Simulation summary

RPBE ΔSCF on r²SCAN+rVV10 geometries predicts that a surface Pt atom (bonded to 9 Pt, and to O of the adsorbate; 0.1 Å above the adsorbate-free surface's top heavy atom; one of 5 alike) beside the adsorbed product of the step RuO4 → RuO3* + O* on bare Pt(111) (coverage 0.94 per nm²) (remark: its lab check passed, but had no case like this; the program warned about the relaxation's electronic state; the product may have lower forms) has a Pt 4f7/2 binding energy (referenced to the Fermi level, calibrated to one measured line) of 71.24 eV and a Pt 4f7/2 relative binding energy (substrate line set to zero) of 0.18 eV.